DFT results

According to PBEsol, CuMg₄Pt₅ in P4/mmm has a lowest optical phonon at the zone centre (negative if imaginary) of 46.90 cm⁻¹.

At the MACE-MPA-0 (machine-learned potential) level, CoFe₂Ge in F4̄3m shows a lowest optical phonon at the zone centre (negative if imaginary) of 204.7 cm⁻¹.

According to PBEsol+D3(BJ), As₂SeTe₂ in R3̄m has a lowest optical phonon at the zone centre (negative if imaginary) of 61.97 cm⁻¹.

At the MACE-MPA-0 (machine-learned potential) level, GaGeMn in I4/mmm shows a lowest optical phonon at the zone centre (negative if imaginary) of 97.75 cm⁻¹.

According to PET-MAD-S 1.6 (machine-learned potential), Ba2RhPdGa in P4/nmm has a lowest optical phonon at the zone centre (negative if imaginary) of 25.55 cm⁻¹.

According to PBEsol, Mg4ZrZn5 in P4/mmm has a lowest optical phonon at the zone centre (negative if imaginary) of 63.28 cm⁻¹.

At the r2SCAN level, Zr2BTe in P63/mmc shows a lowest optical phonon at the zone centre (negative if imaginary) of 90.04 cm⁻¹.

At the PBEsol level, Mo₃Nb₂Si₁₀ in Fmmm shows a lowest optical phonon at the zone centre (negative if imaginary) of 111.5 cm⁻¹.

At the PBEsol level, AlHf₆Mo in I4/mmm shows a lowest optical phonon at the zone centre (negative if imaginary) of 96.12 cm⁻¹.

According to PET-OMat-S (machine-learned potential), FeMnSi in P6̄2m has a lowest optical phonon at the zone centre (negative if imaginary) of 143.8 cm⁻¹.

According to PBEsol, Ir₅PtSc₆ in Cmmm has a lowest optical phonon at the zone centre (negative if imaginary) of 91.33 cm⁻¹.

At the PET-OMat-S (machine-learned potential) level, Al₅AsNP₃ in Imm2 shows a lowest optical phonon at the zone centre (negative if imaginary) of 85.58 cm⁻¹.

According to rVV10, HgPoSe₂ in C2/m has a lowest optical phonon at the zone centre (negative if imaginary) of 45.37 cm⁻¹.

At the PBEsol level, Au₂IrMg₃ in P4/mmm shows a lowest optical phonon at the zone centre (negative if imaginary) of 61.37 cm⁻¹.

According to PBEsol, Ba₂Li₂S₅Zr in C2/m has a lowest optical phonon at the zone centre (negative if imaginary) of 46.66 cm⁻¹.

At the PBEsol level, Ni₃Sn₂ in R3̄m shows a lowest optical phonon at the zone centre (negative if imaginary) of 89.77 cm⁻¹.

According to PET-OMat-S (machine-learned potential), CIn₂Ti₄ in I4₁/amd has a lowest optical phonon at the zone centre (negative if imaginary) of 73.69 cm⁻¹.

According to PBEsol, HfNiSi2 in P4/nmm has a lowest optical phonon at the zone centre (negative if imaginary) of 110.4 cm⁻¹.

According to PBEsol, CaP₂SrZn in Cmc2₁ has a lowest optical phonon at the zone centre (negative if imaginary) of 89.02 cm⁻¹.

At the SevenNet-0 (machine-learned potential) level, GaMn₂Mo in P4/mmm shows a lowest optical phonon at the zone centre (negative if imaginary) of 120.4 cm⁻¹.

According to PET-OMat-S (machine-learned potential), CoGa₂ in Cmcm has a lowest optical phonon at the zone centre (negative if imaginary) of 69.21 cm⁻¹.

At the PET-MAD-S 1.6+D3(BJ) (machine-learned potential) level, Ca2BiF in P21/c shows a lowest optical phonon at the zone centre (negative if imaginary) of 39.71 cm⁻¹.

According to PBEsol, Pb₃SSeTe in P2₁/m has a lowest optical phonon at the zone centre (negative if imaginary) of 21.16 cm⁻¹.

According to PBEsol, GaMn₂Zn in Fm3̄m has a lowest optical phonon at the zone centre (negative if imaginary) of 202.7 cm⁻¹.

According to PBEsol, As₂MnSc₆ in P6̄2m has a lowest optical phonon at the zone centre (negative if imaginary) of 106.9 cm⁻¹.

According to PBEsol, Y3Co2Ni in P4/mmm has a lowest optical phonon at the zone centre (negative if imaginary) of 70.17 cm⁻¹.

At the PBEsol level, AgAl5 in P-3m1 shows a lowest optical phonon at the zone centre (negative if imaginary) of 63.17 cm⁻¹.

At the PET-OMAD-S (machine-learned potential) level, ordered In₀.₆Al₀.₄As₀.₈Sb₀.₂ in Imm2 shows a lowest optical phonon at the zone centre (negative if imaginary) of 40.25 cm⁻¹.

According to PET-OMat-S (machine-learned potential), ScNi2Sb in P63/mmc has a lowest optical phonon at the zone centre (negative if imaginary) of 81.61 cm⁻¹.

At the SevenNet-0 (machine-learned potential) level, AlAs₄BGa₂ in R3m shows a lowest optical phonon at the zone centre (negative if imaginary) of 44.94 cm⁻¹.

According to PBEsol, CaGe₆Ru₄ in I4̄2m has a lowest optical phonon at the zone centre (negative if imaginary) of 83.09 cm⁻¹.

At the PET-OMAD-S (machine-learned potential) level, Ag₅IrSc₆ in Cmmm shows a lowest optical phonon at the zone centre (negative if imaginary) of 48.00 cm⁻¹.